Computed values

Calculations on CrVO4-type PVO₄ (↑↑↓↓ spin order) with HSE03 yield a magnetic moment of 0.0 μB per atom.
With PBE+U, we obtain for Fe1 Ge2 O6 Pt1 (Cmmm) a magnetic moment of 0.0 μB per atom.
With PBEsol, we obtain for La4 Sb1 Sc1 Se2 (P2/m) (in the La₄BiSbSe₂ lattice) a density of states within about 0.2 eV of the Fermi level of 1.349 states/eV per atom.
Calculations on manganese aluminum boride MAB phase (Cmmm) (parallel (FM) spin order) with OFR2 yield a magnetic moment of 0.1 μB per atom.
With vdW-DF3-opt2, we obtain for Rh7Ag (Fm-3m) (+2.4% biaxial strain in the (001) plane) a density of states within about 0.2 eV of the Fermi level of 1.654 states/eV per atom, an energy relative to the unstrained cell of 16.02 meV/atom and a mean in-plane stress, positive in tension of 7.151 GPa.
Calculations on C1 Ga1 Re2 (C2/m) with RPA@r²SCAN yield a formation energy of 0.3 eV per atom.
With TM, we obtain for Ga1 Mn2 Ru1 (P4/mmm) a calculated band gap of 0.0 eV.
With PBEsol, we obtain for Au4B (R-3m) a volume of 16 Å³ per atom.
With MACE-MPA-0 (machine-learned potential), we obtain for In2 O2 Sc1 Y5 (Amm2) a shear modulus (Hill average) of 37.10 GPa, a Young's modulus (Hill average) of 93.90 GPa, a Poisson's ratio (Hill average) of 0.265, a longitudinal speed of sound in a polycrystal of 4.531 km/s, a transverse speed of sound in a polycrystal of 2.560 km/s and an elastic Debye temperature of 302.4 K.
With PBEsol, we obtain for Au7 V5 (C2/m) a volume of 15 Å³ per atom.
Calculations on C7 Hf1 Si6 (Imm2) with GFN1-xTB (tight binding) yield a volume of 12 Å³ per atom.
Calculations on Ge1 Ir2 Mn1 (Fm3̄m) with HSE06 (remark: doubtful: it includes the strain energy of another functional's geometry) yield a formation energy of -0.5 eV per atom.